First-principles data

Calculations on the (100) surface of LaTiSb2 (P4/nmm) (12.7 Å film) with HSE06 hybrid DFT yield a calculated band gap of 0.00 eV. Calculations on the (10-10) surface plane of trigonal PdAuIn2 (No. 164) (14.5 Å thick layer) with r2SCAN meta-GGA yield a surface energy of 0.76 J/m². Calculations on hexagonal La6InPbGe (No. 174) with HSE06 hybrid DFT yield a DOS within ~0.4 eV of E_F of 0.938 states/eV per atom, a polycrystalline shear modulus in the Voigt-Reuss-Hill approximation of 16.02 GPa, an E_Hill of 42.95 GPa, a largest normal-mode wavenumber at the simulation cell's Brillouin-zone center of 160.4 1/cm, a formation energy referenced to the P-62m phases of La6InGe2 and La6InPb2 of 1.563 meV per atom and a VRH Poisson's ratio of 0.340. With r2SCAN meta-GGA, we obtain for the Hf_Zr defect in tetragonal ZrMnFeP2 (No. 119) (site fraction 1/5) a substitutional energy of 0.33 eV. Calculations on monoclinic K4Si2As3P (No. 8) with DFT (PBEsol) yield a ΔH_f of -0.46 eV atom⁻¹. Calculations on the Lu_Ba defect in monoclinic BaSrCa2Cu (No. 10) (site fraction 1/6) with r2SCAN meta-GGA (remark: doubtful: it includes the strain energy of another functional's geometry) yield a substitutional energy of 1.11 eV. With HISS, we obtain for the (11-20) surface of HgZn2Se2Te (P3m1) (4.2 Å film) a calculated band gap of 3.00 eV. Calculations on the Na_Ca defect in trigonal BaCa2MgSi2O8 (No. 147) (site fraction 1/6) with SOGGA yield a substitutional energy of 4.77 eV.